INT1 of Br2 oxidation of the In-N bond in the InN cluster model InCl2(H2O)-NH2 in water, 3 further explicit waters, etchant at 1 mol/L, multistep oxidation; at this point: with the bond whole and no new group other than water on the metal by ωB97M-V/SMD//B3LYP-D4 => Wiberg bond index (WBI) for the In-N bond to the departing group 0.36, intrinsic atomic orbital (IAO) charge on the In center 1.32 e, IAO atomic charge on the departing N atom -0.76 e